{"compound": "RuO4", "space_group": "C2/c", "system": "-1% biaxial strain in the (001) plane", "method": "PET-MAD-S 1.6+D3(BJ) (machine-learned potential)", "volume per atom [Å^3/atom]": 15}